Calculations on a defect pair of a C-on-O substitution and the H interstitial in monoclinic hafnium oxide (4-coordinate O site, mean O–Hf bond length 2.20 Å, spin-only moments 1 μB (charge 0) and 0 μB (charge -1), charge 0 in a higher-lying local minimum) with r2SCAN + one-dimensional multiphonon theory with HSE06 coupling (remark: one charge is never the lowest (negative U); the host also self-traps holes; from an extrapolated curve; other routes probably dominate; such values missed their lab check badly, and real capture can be far faster) yield a direct multiphonon capture cross-section at 300 K (hole capture at charge -1) of 1.8e-16 cm².

With HSE06 + one-dimensional multiphonon theory, we obtain for N on Ga's site in wurtzite GaN (P63mc) (net spin 0 μB at charge 0 and 1 μB at charge -1, in a metastable form at charge 0) (remark: such values missed their lab check badly, and real capture can be far faster) a direct multiphonon capture cross-section at 300 K (electron capture at charge 0) of 3.5e-16 cm², a direct multiphonon capture cross-section at 150 K (electron capture at charge 0) of 3.3e-16 cm², a direct multiphonon capture cross-section at 450 K (electron capture at charge 0) of 4.2e-16 cm², a direct multiphonon capture coefficient at 300 K (electron capture at charge 0) of 9e-09 cm³/s and an activation energy of the capture cross-section near 300 K (electron capture at charge 0) of 0.01 eV.

Calculations on an Ag-on-Si substitution in 4H-silicon carbide (at a hexagonal (h) Si lattice site, total spin moment 2 μB in the -1 charge state and 1 μB in the -2 charge state) with HSE06 + one-dimensional multiphonon theory (remark: the spin is unsure; from an extrapolated curve; other routes probably dominate; such values missed their lab check badly, and real capture can be far faster) yield a direct multiphonon capture cross-section at 300 K (electron capture at charge -1) of 1.1e-21 cm², a direct multiphonon capture cross-section at 150 K (electron capture at charge -1) of 1.9e-22 cm², a direct multiphonon capture cross-section at 450 K (electron capture at charge -1) of 4.2e-21 cm², a direct multiphonon capture coefficient at 300 K (electron capture at charge -1) of 2.2e-14 cm³/s and an activation energy of the capture cross-section near 300 K (electron capture at charge -1) of 0.07 eV.

With HSE06 + one-dimensional multiphonon theory, we obtain for a Bi-on-Si substitution in β-silicon nitride (total spin moment of 1 μB in the -2 charge state and 0 μB in the -3 charge state) (remark: it has rearranged away from the named sites; one vibration describes it poorly; the repulsion is overstated; depends on where the coupling is taken; such values missed their lab check badly, and real capture can be far faster) a direct multiphonon capture cross-section at 300 K (electron capture at charge -2) of 4.2e-20 cm², a direct multiphonon capture cross-section at 150 K (electron capture at charge -2) of 1.2e-21 cm², a direct multiphonon capture cross-section at 450 K (electron capture at charge -2) of 2.2e-19 cm², a direct multiphonon capture coefficient at 300 K (electron capture at charge -2) of 5.8e-13 cm³/s and an activation energy of the capture cross-section near 300 K (electron capture at charge -2) of 0.11 eV.

With DD-r2SCAN + one-dimensional multiphonon theory with HSE06 coupling, we obtain for the Mg interstitial in diamond cubic silicon (Fd-3m) (total spin moment of 0 μB in the +2 charge state and 1 μB in the +1 charge state) (remark: depends on the cell's size; from an extrapolated curve; other routes probably dominate; such values missed their lab check badly, and real capture can be far faster) a direct multiphonon capture cross-section at 300 K (electron capture at charge +2) of 1.2e-22 cm².

Calculations on an In-site vacancy in IGZO (InGaZnO4) (P2/m) (ordered-cation cell, In site, coordination number 6 (O), d_avg = 2.19 Å, M = 2 μB (q = -1), M = 1 μB (q = -2)) with DD-r2SCAN + one-dimensional multiphonon theory with HSE06 coupling (remark: one charge is never the lowest (negative U); from an extrapolated curve; such values missed their lab check badly, and real capture can be far faster) yield a direct multiphonon capture cross-section at 300 K (electron capture at charge -1) of 4.8e-19 cm².